crystal & case & method & remark & LDOS at EF (cation plane 1) [per eV per cation] & LDOS at EF (cation plane 2) [per eV per cation] & LDOS at EF (cation plane 3) [per eV per cation] & LDOS at EF (cation plane 4) [per eV per cation] & LDOS at EF (cation plane 5) [per eV per cation] & LDOS at EF (cation plane 6) [per eV per cation] \\
\hline
RhAl/ZrO2/RhAl capacitor (polar Pca2_1 (001) film, (110) electrodes, short-circuited) & 8 cation planes thick, CsCl-type RhAl strained to fit the film, abrupt single-domain model, polarization counted from cubic fluorite, planes counted from the interface that the polarization points away from & r2SCAN+rVV10 & not checked against measurements & 0.051 & 0.0022 & 0.00014 & 1.3e-05 & 2.8e-05 & 0.00036 \\
(001)-oriented polar orthorhombic Hf0.5Zr0.5O2 (space group Pca2_1) between short-circuited (110)-oriented tungsten electrodes & 8 cation planes thick, ordered alloy, bcc W strained to fit the film, abrupt single-domain model, polarization counted from cubic fluorite, with Ta in place of all the outermost cations and 1/2 O added for each outermost cation at its top interface, polarized away from the top interface, planes counted from the interface that the polarization points away from & r2SCAN+rVV10 & not checked against measurements & 0.16 & 0.0066 & 0.00024 & 2e-05 & 5.6e-05 & 0.00067 \\
short-circuited TiB2/wz-Al0.67Sc0.33N/TiB2 heterostructure (Ti-terminated electrodes, all layers (0001)-oriented) & 8 cation planes thick, ordered alloy with zigzag chains of the rarer cation, AlB2-type TiB2 strained to fit the film, abrupt single-domain model, planes counted from the interface that the polarization points away from & r2SCAN+rVV10 & not checked against measurements; the electrode is strained by up to 6.8% & 0.15 & 0.018 & 0.0021 & 0.00029 & 0.00057 & 0.0019 \\
short-circuited LaNiO3(001)/HfO2(001)/LaNiO3(001) capacitor with a polar Pca2_1 film and NiO2-terminated electrodes & 8 cation planes thick, cubic perovskite LaNiO3 strained to fit the film, abrupt single-domain model, polarization counted from cubic fluorite, planes counted from the interface that the polarization points away from & r2SCAN+rVV10 & not checked against measurements; the electrode is strained by up to 6.6%; an electrode reconstructed & 0.020 & 0.0094 & 0.0056 & 0.0016 & 0.00072 & 0.00063 \\
(001)-oriented polar orthorhombic Hf0.5Zr0.5O2 (space group Pca2_1) between short-circuited nitrogen-terminated MoN(0001) electrodes & 8 cation planes thick, ordered alloy, NiAs-type MoN strained to fit the film, abrupt single-domain model, polarization counted from cubic fluorite, planes counted from the interface that the polarization points away from & r2SCAN+rVV10 & not checked against measurements; the electrode is strained by up to 8.1%; an electrode reconstructed & 0.0063 & 0.00029 & 1.9e-05 & 1e-06 & 2.1e-06 & 2.8e-05 \\
(001)-oriented polar orthorhombic ZrO2 (space group Pca2_1) between short-circuited vanadium-terminated VN(111) electrodes & 8 cation planes thick, rock-salt VN strained to fit the film, abrupt single-domain model, polarization counted from cubic fluorite, planes counted from the interface that the polarization points away from & r2SCAN+rVV10 & not checked against measurements; the electrode is strained by up to 5.0% & 0.087 & 0.0057 & 0.00053 & 4.2e-05 & 5.7e-05 & 0.00066 \\
(001)-oriented polar orthorhombic ZrO2 (space group Pca2_1) between short-circuited tungsten-terminated WN(0001) electrodes & 8 cation planes thick, NiAs-type WN strained to fit the film, abrupt single-domain model, polarization counted from cubic fluorite, planes counted from the interface that the polarization points away from & r2SCAN+rVV10 & not checked against measurements; the electrode is strained by up to 6.8% & 0.034 & 0.0022 & 9.9e-05 & 8e-06 & 4.4e-05 & 0.00034 \\
a shorted capacitor of wurtzite AlN (0001) between Mo-ended MoN(0001) electrodes & 8 cation planes thick, NiAs-type MoN strained to fit the film, abrupt single-domain model, planes counted from the interface that the polarization points away from & r2SCAN+rVV10 & not checked against measurements & 0.016 & 0.0013 & 0.00015 & 2.1e-05 & 9e-05 & 0.00055 \\
a shorted capacitor of polar (Pca21) Hf0.5Zr0.5O2 (111) between Ru(0001) electrodes & 6 cation planes thick, ordered alloy, hcp Ru strained to fit the film, abrupt single-domain model, polarization counted from cubic fluorite, polarized from bottom to top, with one added O atom just above cation plane 5 from the bottom (by its place in the cubic fluorite), one per 45 Å², neutral cell, planes counted from the interface that the polarization points away from & r2SCAN+rVV10 & not checked against measurements & 0.088 & 0.0054 & 0.00028 & 0.00029 & 0.0071 & 0.12 \\
tetragonal (P4mm) KNbO3(001) sandwiched between short-circuited Ag(001) electrodes & 16 cation planes thick, ending in NbO2 below and KO above, fcc Ag strained to fit the film, abrupt single-domain model, polarized toward the top interface, planes counted from the interface that the polarization points away from & r2SCAN+rVV10 & not checked against measurements & 0.53 & 0.0060 & 0.33 & 0.0028 & 0.088 & 0.00062 \\
(001)-oriented polar orthorhombic Hf0.5Zr0.5O2 (space group Pca2_1) between short-circuited titanium-terminated TiN(111) electrodes & 8 cation planes thick, ordered alloy, rock-salt TiN strained to fit the film, abrupt single-domain model, polarization counted from cubic fluorite, polarized from bottom to top, with one O vacancy in the outermost layer at the bottom interface, one per 79 Å², neutral cell, planes counted from the interface that the polarization points away from & r2SCAN+rVV10 & not checked against measurements; the film became distorted at an interface & 0.26 & 0.015 & 0.0021 & 0.00037 & 0.0013 & 0.016 \\
a shorted capacitor of polar (Pca21) HfO2 (001) between Co-ended CoSi2(001) electrodes & 8 cation planes thick, fluorite-type CoSi2 strained to fit the film, abrupt single-domain model, polarization counted from cubic fluorite, planes counted from the interface that the polarization points away from & r2SCAN+rVV10 & not checked against measurements; the electrode is strained by up to 5.6% & 0.044 & 0.0032 & 0.00028 & 2e-05 & 2.4e-05 & 0.00038 \\
(001)-oriented polar orthorhombic Hf0.5Zr0.5O2 (space group Pca2_1) between short-circuited tantalum-terminated TaN(111) electrodes & 8 cation planes thick, ordered alloy, rock-salt TaN strained to fit the film, abrupt single-domain model, polarization counted from cubic fluorite, polarized from bottom to top, with one O moved from the film's outermost layer into the electrode at the top interface, one per 79 Å², neutral cell, planes counted from the interface that the polarization points away from & r2SCAN+rVV10 & not checked against measurements; an electrode reconstructed; the vacancy moved or changed its form; the defect is spread over several sites & 0.24 & 0.012 & 0.0012 & 0.00012 & 5.6e-05 & 0.00064 \\
MFM capacitor at 0 V (ferroelectric: Pca21 Hf0.5Zr0.5O2 (001), both electrodes: Si-terminated WSi2 (001)) & 8 cation planes thick, ordered alloy, tetragonal WSi2 strained to fit the film, abrupt single-domain model, polarization counted from cubic fluorite, polarized from bottom to top, with one O moved from the film's outermost layer into the electrode at the bottom interface, one per 53 Å², neutral cell, planes counted from the interface that the polarization points away from & r2SCAN+rVV10 & not checked against measurements & 0.045 & 0.0013 & 0.00010 & 1.1e-05 & 2.5e-05 & 0.00032 \\
Cu(111)/w-GaN(0001)/Cu(111) capacitor in short circuit & 8 cation planes thick, fcc Cu strained to fit the film, abrupt single-domain model, planes counted from the interface that the polarization points away from & r2SCAN+rVV10 & not checked against measurements & 0.013 & 0.0021 & 0.00029 & 7.9e-05 & 0.00035 & 0.0020 \\
a shorted capacitor of polar (Pca21) HfO2 (001) between Au(111) electrodes & 8 cation planes thick, fcc Au strained to fit the film, abrupt single-domain model, polarization counted from cubic fluorite, planes counted from the interface that the polarization points away from & r2SCAN+rVV10 & not checked against measurements; an electrode reconstructed & 0.011 & 0.0011 & 7.4e-05 & 1.3e-05 & 4.7e-05 & 0.00038 \\
(001)-oriented polar orthorhombic HfO2 (space group Pca2_1) between short-circuited molybdenum-terminated MoN(0001) electrodes & 8 cation planes thick, NiAs-type MoN strained to fit the film, abrupt single-domain model, polarization counted from cubic fluorite, planes counted from the interface that the polarization points away from & r2SCAN+rVV10 & not checked against measurements; the electrode is strained by up to 5.7% & 0.094 & 0.0062 & 0.00030 & 2.4e-05 & 2.9e-05 & 0.00041 \\
wurtzite-phase AlN(0001) film with top and bottom IrAl(110) electrodes shorted together & 8 cation planes thick, CsCl-type IrAl strained to fit the film, abrupt single-domain model, polarized from bottom to top, with one N moved from the film's outermost layer into the electrode at the bottom interface, one per 83 Å², neutral cell, planes counted from the interface that the polarization points away from & r2SCAN+rVV10 & not checked against measurements; the electrode is strained by up to 5.8%; an electrode reconstructed & 0.0088 & 0.00073 & 6.3e-05 & 1.3e-05 & 3.5e-05 & 0.00029 \\
short-circuited NbN(111)/wz-Ga0.67Sc0.33N(0001)/NbN(111) heterostructure with each electrode terminated by its N plane & 8 cation planes thick, ordered alloy with zigzag chains of the rarer cation, rock-salt NbN strained to fit the film, abrupt single-domain model, planes counted from the interface that the polarization points away from & r2SCAN+rVV10 & not checked against measurements; the electrode is strained by up to 6.2%; an electrode reconstructed & 0.0020 & 0.00018 & 2.5e-05 & 6.3e-06 & 2.3e-05 & 0.00013 \\
a shorted capacitor of wurtzite AlN (0001) between Zr(0001) electrodes & 8 cation planes thick, hcp Zr strained to fit the film, single domain, planes counted from the interface that the polarization points away from & r2SCAN+rVV10 & not checked against measurements; an electrode reconstructed; an interface reacted & 0.057 & 0.0036 & 0.00025 & 2.9e-05 & 9.6e-05 & 0.00061 \\
short-circuited TiC(111)/wz-AlN(0001)/TiC(111) heterostructure with each electrode terminated by its Ti plane & 8 cation planes thick, rock-salt TiC strained to fit the film, abrupt single-domain model, planes counted from the interface that the polarization points away from & r2SCAN+rVV10 & not checked against measurements & 0.0081 & 0.00057 & 5.5e-05 & 9e-06 & 3.5e-05 & 0.00055 \\
a shorted capacitor of wurtzite AlN (0001) between Co-ended CoAl(001) electrodes & 8 cation planes thick, CsCl-type CoAl strained to fit the film, abrupt single-domain model, planes counted from the interface that the polarization points away from & r2SCAN+rVV10 & not checked against measurements & 0.018 & 0.0013 & 0.00018 & 3.4e-05 & 0.00015 & 0.0013 \\
a shorted capacitor of wurtzite AlN (0001) between W(110) electrodes & 10 cation planes thick, bcc W strained to fit the film, abrupt single-domain model, planes counted from the interface that the polarization points away from & r2SCAN+rVV10 & not checked against measurements & 0.011 & 0.00090 & 9.6e-05 & 9.8e-06 & 1.7e-06 & 5.1e-06 \\
(111)-oriented polar orthorhombic ZrO2 (space group Pca2_1) between short-circuited (0001)-oriented ruthenium electrodes & 6 cation planes thick, hcp Ru strained to fit the film, abrupt single-domain model, polarization counted from cubic fluorite, planes counted from the interface that the polarization points away from & r2SCAN+rVV10 & not checked against measurements & 0.088 & 0.0047 & 0.00025 & 0.00032 & 0.0055 & 0.11 \\
wurtzite-phase AlN(0001) capacitor with NiO2-terminated LaNiO3(001) top and bottom electrodes shorted together & 8 cation planes thick, cubic perovskite LaNiO3 strained to fit the film, single domain, planes counted from the interface that the polarization points away from & r2SCAN+rVV10 & not checked against measurements; an electrode reconstructed; an interface reacted & 0.0037 & 0.00061 & 5.9e-05 & 9.9e-06 & 1.5e-05 & 0.00016 \\
Cu(111)/w-Al0.67Sc0.33N(0001)/Cu(111) capacitor in short circuit & 8 cation planes thick, ordered alloy with zigzag chains of the rarer cation, fcc Cu strained to fit the film, abrupt single-domain model, planes counted from the interface that the polarization points away from & r2SCAN+rVV10 & not checked against measurements & 0.020 & 0.0060 & 0.00051 & 0.00010 & 0.00014 & 0.00067 \\
a shorted capacitor of wurtzite Al0.67Sc0.33N (0001) between Pt(111) electrodes & 8 cation planes thick, ordered alloy with zigzag chains of the rarer cation, fcc Pt strained to fit the film, abrupt single-domain model, with 1/3 N removed for each outermost cation at its top interface, polarized away from the top interface, planes counted from the interface that the polarization points away from & r2SCAN+rVV10 & not checked against measurements & 0.028 & 0.0045 & 0.00053 & 0.00011 & 0.00034 & 0.00077 \\
a shorted capacitor of tetragonal (P4mm) BaTiO3 (001) between TiC(001) electrodes & 16 cation planes thick, ending in TiO2 below and BaO above, rock-salt TiC strained to fit the film, abrupt single-domain model, polarized toward the top interface, planes counted from the interface that the polarization points away from & r2SCAN+rVV10 & not checked against measurements; the electrode is strained by up to 8.2% & 0.091 & 0.0016 & 0.0046 & 7.9e-05 & 0.00023 & 3.9e-06 \\
a shorted capacitor of wurtzite AlN (0001) between NiAl(110) electrodes & 8 cation planes thick, CsCl-type NiAl strained to fit the film, abrupt single-domain model, planes counted from the interface that the polarization points away from & r2SCAN+rVV10 & not checked against measurements; the electrode is strained by up to 6.0% & 0.0051 & 0.00053 & 5.6e-05 & 8.8e-06 & 4.3e-05 & 0.00023 \\
a shorted capacitor of wurtzite GaN (0001) between WSi2(110) electrodes & 8 cation planes thick, tetragonal WSi2 strained to fit the film, abrupt single-domain model, planes counted from the interface that the polarization points away from & r2SCAN+rVV10 & not checked against measurements; the electrode is strained by up to 6.1%; an electrode reconstructed & 0.017 & 0.0014 & 0.00024 & 0.00011 & 0.00041 & 0.0024 \\
Pd(111)/w-Al0.67Sc0.33N(0001)/Pd(111) capacitor in short circuit & 8 cation planes thick, ordered alloy with zigzag chains of the rarer cation, fcc Pd strained to fit the film, abrupt single-domain model, planes counted from the interface that the polarization points away from & r2SCAN+rVV10 & not checked against measurements & 0.021 & 0.0045 & 0.00050 & 0.00013 & 0.00027 & 0.00072 \\
a shorted capacitor of tetragonal (P4mm) KNbO3 (001) between Au(001) electrodes & 17 cation planes thick, ending in KO, fcc Au strained to fit the film, abrupt single-domain model, planes counted from the interface that the polarization points away from & r2SCAN+rVV10 & not checked against measurements & 0.010 & 0.0096 & 0.00034 & 0.0014 & 5.6e-05 & 0.00021 \\